Simulation summary

AlN [F-43m], (110) surface, 15.5 Å film
functional: r2SCAN+D3(BJ)
ionization potential: 5.8 eV
measured: AlN (P63mc): ionisation energy 9.5 eV (air-exposed epitaxial film, unchanged after sputter and anneal, synchrotron ARUPS)

MoSi6W2 [C2/m, No. 12]
functional: DFT (PBE)
density of states within about 0.2 eV of the Fermi level: 0.085 states/eV per atom

PtCoCu6 [P4/mmm]
functional: DFT (PBE)
largest spin moment on one atom: 1.535 μB

4Hc-Se2Ta [P6_3mc, No. 186]
functional: PBE+D3(BJ)
remark: doubtful
density of states within about 0.4 eV of the Fermi level: 0.654 states/eV per atom

MoSeTe [P6_3mc, No. 186], isolated sheet, 1-layer-thick film
functional: DFT-LDA
remark: doubtful
electron affinity: 4.4 eV

beta-N4Si3, (0001)-oriented surface, 5.8 Å thick film
functional: DFT (PBEsol)
electron affinity: 3.9 eV
measured: N4Si3 (amorphous): electron affinity 2.1 eV

Sn5Ge [P1], Al substituting for Sn (site 8 of 10), 1 in 20
functional: DFT (PBEsol)
density of states within about 0.4 eV of the Fermi level: 0.166 states/eV per atom

CoSi3Th [I4mm, No. 107]
functional: r2SCAN+rVV10
density of states within about 0.4 eV of the Fermi level: 0.330 states/eV per atom